Computed values

r2SCAN gives Si substituting for Bi in ScBi2AlO6 (space group P21/c) (1 in 8) a lattice parameter a of 5.508 angstrom, a cell length b of 5.672 angstrom, a c-axis length of 9.736 angstrom, an average nearest-neighbor distance at the 8-coordinate dopant site of 2.268 angstrom and a relative variation of the volume per atom of 2.838 %.

HSE06 predicts that the point defect S(O) in orthorhombic Bi1 Ca1 I1 O2 (space group Cmcm) (1 in 12) (remark: doubtful: it includes the strain energy of another functional's geometry) has an energy of substitution of 3.08 eV.

BEEF-vdW gives Au substituting for Ni in inverse spinel NiFe2O4 (space group Imma) (1 in 4) (remark: doubtful: the moment doesn't fit the electron count, so bands are partly filled on this k-mesh) a total spin magnetic moment of the cell of 30.49 μB and a maximum atom-resolved spin moment of 3.779 μB.

HSE06 predicts that the point defect Cr(V) in tetragonal yttrium orthovanadate (space group I4_1/amd) (1 in 8) (remark: doubtful: it includes the strain energy of another functional's geometry) has an energy of substitution of 3.45 eV.

r2SCAN predicts that the (001) surface of Fe6Co (space group I4/mmm) (9.8 Å film) has a DOS near E_F (about ±0.2 eV) of 0.543 states/eV per atom, a spin polarisation near the Fermi level of -47.22 % and a maximum atom-resolved spin moment of 3.209 μB.

SevenNet-0 (machine-learned potential) gives orthorhombic Bi3 Sb1 Se1 Te5 (space group Imm2) a maximum zone-centre phonon frequency ω_max of the modelled cell of 123.9 cm-1.

mTASK predicts that Hg substituting for Al in AlSCl (space group P21/m) (1 in 8) has a total spin magnetic moment of the cell of 0.998 μB and a maximum atom-resolved spin moment of 0.504 μB.

HSE06 gives a vanadium atom occupying a tantalum lattice site in orthorhombic Rh1 Si1 Ta1 (space group Pnma) (1 in 8) an energy of substitution of 0.71 eV.